Simulation summary

NiPdCo<sub>2</sub>Pt<sub>4</sub> [Amm2] by EAM (force field) => B<sub>0</sub> 216 GPa
Cd<sub>4</sub>Pd<sub>2</sub>Y<sub>3</sub> [C2/m] by PET-OMAD-S (machine-learned potential) => B<sub>0</sub> 72 GPa
kesterite-type copper zinc silicon sulfide, on the lattice of Cu2ZnGeS4 by HSE => B<sub>0</sub> 67 GPa
CuAu<sub>3</sub> [P6<sub>3</sub>/mmc] by MACE-MPA-0 (machine-learned potential) => B<sub>0</sub> 137 GPa
RuV<sub>2</sub> [I4/mmm] by r²SCAN => B<sub>0</sub> 252 GPa
BiHf<sub>2</sub>As [R-3m] by AM05 => B<sub>0</sub> 111 GPa
InFeRuV [F-43m] by GGA-PBEsol => B<sub>0</sub> 223 GPa
Li<sub>9</sub>NTe<sub>3</sub> [Pm-3m] by WC => B<sub>0</sub> 34 GPa
Pd<sub>4</sub>MnZr<sub>3</sub> [P4/mmm] by MACE-MPA-0 (machine-learned potential) => B<sub>0</sub> 102 GPa
ordered Ga<sub>0.2</sub>Al<sub>0.8</sub>As [I-4m2] by r²SCAN => B<sub>0</sub> 76 GPa
Ga<sub>3</sub>VTi<sub>4</sub> [I4/mmm] by GGA-PBEsol => B<sub>0</sub> 138 GPa
V<sub>4</sub>N [Pm-3m] by SevenNet-0 (machine-learned potential) => B<sub>0</sub> 323 GPa
Ca<sub>3</sub>PBrCl<sub>2</sub> [P4/mmm] by r²SCAN => B<sub>0</sub> 43 GPa
GaY<sub>8</sub>Sb<sub>3</sub>Te<sub>4</sub> [R-3m] by MACE-MPA-0 (machine-learned potential) => B<sub>0</sub> 55 GPa
CuPd<sub>2</sub>V [Fmmm] by MACE-MPA-0 (machine-learned potential) => B<sub>0</sub> 162 GPa
ordered ScP<sub>0.5</sub>As<sub>0.5</sub> [R-3m] by MACE-MPA-0 (machine-learned potential) => B<sub>0</sub> 91 GPa